Simulation summary

[PBE0-D3(BJ)] the gas-phase reaction Hf(vinyl)4 → Hf(vinyl)3 + vinyl: r(Hf-C), leaving ligand, reactant geometry = 2.177 Å, Σ(Wiberg-Mayer bond orders) to the leaving ligand = 0.85, relaxed force constant of the bond that breaks = 182 N/m, Q_Bader(L), L = leaving ligand, reactant geometry = -0.57 e, non-ZPE-corrected dissociation energy to fragments in their unrelaxed geometries = 402 kJ mol⁻¹
[PBE0-D3(BJ)] gas-phase reaction Hf(CH2SiMe3)Cl3 → HfCl3 + CH2SiMe3: r(Hf-C), leaving ligand, reactant geometry = 2.142 Å, Σ(Wiberg-Mayer bond orders) to the leaving ligand = 0.94, relaxed force constant of the bond that breaks = 224 N/m, Q_Bader(L), L = leaving ligand, reactant geometry = -0.47 e, non-ZPE-corrected dissociation energy to fragments in their unrelaxed geometries = 398 kJ mol⁻¹
[PBE0-D3(BJ)] gas-phase reaction HfMe4 → HfMe3 + Me: r(Hf-C), leaving ligand, reactant geometry = 2.199 Å, Σ(Wiberg-Mayer bond orders) to the leaving ligand = 0.89, relaxed force constant of the bond that breaks = 195 N/m, Q_Bader(L), L = leaving ligand, reactant geometry = -0.58 e, non-ZPE-corrected dissociation energy to fragments in their unrelaxed geometries = 386 kJ mol⁻¹
[PBE0-D3(BJ)] gas-phase reaction HfF4(CO) → HfF4 + CO: r(Hf-C), leaving ligand, reactant geometry = 2.683 Å, Σ(Wiberg-Mayer bond orders) to the leaving ligand = 0.24, relaxed force constant of the bond that breaks = 27 N/m, Q_Bader(L), L = leaving ligand, reactant geometry = 0.04 e, non-ZPE-corrected dissociation energy to fragments in their unrelaxed geometries = 40 kJ mol⁻¹
[PBE0-D3(BJ)] gas-phase reaction Hf(CH2SiMe3)(NMe2)3 → Hf(NMe2)3 + CH2SiMe3: r(Hf-C), leaving ligand, reactant geometry = 2.238 Å, Σ(Wiberg-Mayer bond orders) to the leaving ligand = 0.75, relaxed force constant of the bond that breaks = 171 N/m, Q_Bader(L), L = leaving ligand, reactant geometry = -0.62 e, non-ZPE-corrected dissociation energy to fragments in their unrelaxed geometries = 396 kJ mol⁻¹
[PBE0-D3(BJ)] gas-phase reaction HfEt(NMe2)3 → Hf(NMe2)3 + Et: r(Hf-C), leaving ligand, reactant geometry = 2.243 Å, Σ(Wiberg-Mayer bond orders) to the leaving ligand = 0.77, relaxed force constant of the bond that breaks = 174 N/m, Q_Bader(L), L = leaving ligand, reactant geometry = -0.60 e, non-ZPE-corrected dissociation energy to fragments in their unrelaxed geometries = 351 kJ mol⁻¹